DFT results

Calculations on Ag8Ga2Sb (space group C2/m) with MACE-MPA-0 (machine-learned potential) yield a heat of formation of -0.01 eV atom⁻¹.

With DFT (r2SCAN), we obtain for neutral Sn on the S site (next to 3 In and 1 Sn) in MnSnIn4S8 (space group R3m, rhombohedral) (28 atoms/cell) (remark: not the ground state) an electronic DOS in a window of about ±0.4 eV centered on the Fermi energy of 0.154 states/eV per atom, a spin polarisation of the electronic states near the Fermi level of 43.01 %, a total spin magnetic moment of the cell of 7.947 μ_B and a largest local spin magnetic moment μ_spin of 4.316 μ_B.